DFT results

DFT (r2SCAN) predicts that In4(C4H10S)F12·H2O [P1, triclinic] has a formation energy from the elements of -1.4 eV per atom. r²SCAN+rVV10 gives Sr3As4O12I2 [R-3, rhombohedral] a formation energy from the elements of -2.0 eV per atom. DFT (r2SCAN) predicts that YHfGe2N5 [P21/m, monoclinic] has a formation energy from the elements of -0.9 eV per atom. r²SCAN+rVV10 gives Ti2S3 [Cmc21, orthorhombic] a formation energy from the elements of -1.6 eV per atom.